compound; space group; theory; result
YB12H12; C2/c; r2SCAN; "EFG V_zz (Y) -5.69 ×10²¹ V/m²; η_Q(Y) 0.85"
intermetallic Cs2MgSn; Cmcm; r2SCAN shifted to the HSE06 gap; "refractive index n_a at 589 nm 2.69; refractive index along the b axis at 589 nm 3.83; c-axis refractive index at 589 nm 4.22"
Sr2Pd3CuSb4; P-4m2; r2SCAN; resistivity–mean free path product along the worst axis 27.8 ×10⁻¹⁶ Ω m²
SrMg7Zn5; Imm2; r2SCAN; "reflectance at 450 nm 78 %; reflectance at 550 nm 79 %; reflectance at 633 nm 79 %; reflectance at 650 nm 80 %"
barium gold tin selenide BaAu2SnSe4; I222; r2SCAN+rVV10; "Ba 5p orbital occupancy per atom 6.0; DOS-weighted average of E − E_VBM over occupied Ba 5p states -13.61 eV; Au 5d orbital occupancy per atom 9.6; DOS-weighted average of E − E_VBM over occupied Au 5d states -3.56 eV; Sn 5s orbital occupancy per atom 1.3; DOS-weighted average of E − E_VBM over occupied Sn 5s states -8.74 eV"
CaMgSnO4; Imma; r2SCAN; K_0 130 GPa
Y2CoNi3Si4; P-4m2; r2SCAN; magnetic moment per atom 0.00 μB/atom
CaRu2CP; Cmcm; r2SCAN; DOS at E_F 0.41 per eV per atom
ScIr2SiB; I4mm; r2SCAN; "average Bader charge of Sc 1.68 e; average Bader charge of Ir -1.26 e; average Bader charge of Si 1.10 e; average Bader charge of B -0.25 e"
intermetallic Sc4Pd2CuAl; R-3m; r2SCAN; "color coordinate L* 68; a* coordinate in CIELAB color space 4; CIE 1976 b* coordinate 5; C* 7"
potassium aluminum antimonide K3Al2Sb3; Cmcm; r2SCAN+rVV10; "theoretical direct gap E_g^dir 0.81 eV; theoretical band gap with SOC 0.81 eV"
intermetallic Y8Ag2Ga; C2/m; r2SCAN; "d_NN(Y–Ag) 2.86 Å; d_NN(Y–Ga) 3.04 Å"
Sc6ZnAs2; P-62m; r2SCAN; cell volume per atom 20.6 Å³ per atom
barium copper protactinium selenide Ba2Cu2PaSe5; C2/m; r2SCAN+rVV10; cell volume per atom 26.0 Å³ per atom
cesium silver chloride Cs2Ag2Cl5; P4/mmm; r2SCAN+rVV10; "σ_abs/V for a small spherical nanoparticle in water at λ = 400–700 nm 5.0 μm²/μm³; σ_abs/V for a small spherical nanoparticle in water at λ = 700–1350 nm 21 μm²/μm³"
strontium cerium iodide Sr2CeI6; C2/m; r2SCAN+rVV10; E_form -1.76 eV per atom
intermetallic ScTiCu4Zn2; P4/mmm; r2SCAN; cell volume per atom 13.7 Å³ per atom
SrVHTeO6; P21/c; r2SCAN; "magnitude of e²qQ/h at the V site 3.88 MHz; position of the highest-frequency peak in the vanadium NQR spectrum 0.789 MHz; EFG V_zz (H) 2.97 ×10²¹ V/m²; η_Q(H) 0.15; magnitude of e²qQ/h at the H site 0.205 MHz; position of the highest-frequency peak in the hydrogen NQR spectrum 0.162 MHz"
intermetallic HfZrGa2; I41md; r2SCAN; "average atomic basin volume of hafnium from Bader analysis 16.7 Å^3; average atomic basin volume of zirconium from Bader analysis 16.0 Å^3; average atomic basin volume of gallium from Bader analysis 21.3 Å^3"
La3RhIrPtSn3; P-6; r2SCAN; "imaginary dielectric function ε_2 (interband only) at 3 eV 16; imaginary dielectric function ε_2 (interband only) at 5 eV 9.7"
C14H14O2S2; C2/c; HSE06; "theoretical direct gap E_g^dir 4.00 eV; theoretical band gap with SOC 3.95 eV"
IrPdSi; Pnma; r2SCAN; "plasma frequency 3.92 eV; rms Fermi velocity ⟨v_F²⟩^(1/2) 3.88 ×10⁵ m/s; product of electrical resistivity ρ and carrier mean free path λ 13.7 ×10⁻¹⁶ Ω m²; minimum plasma energy ħω_p 2.75 eV; highest plasma frequency ω_p in any direction 4.77 eV; ρλ product along the best axis 9.60 ×10⁻¹⁶ Ω m²"
strontium lanthanum silver sulfide SrLaAgS3; Pnma; r2SCAN+rVV10 shifted to the HSE06 gap; "theoretical absorption threshold measured from the band-gap energy 0.42 eV; E_onset (direct absorption, α = 10/μm) 3.81 eV; direct absorption coefficient at 589 nm 0.00 per μm; ideal solar cell efficiency for a 0.5 μm thick absorber with direct absorption only 3.6 %"
C11H12N4O3S; P-1; r2SCAN+rVV10; average electron effective mass 5.70 mₑ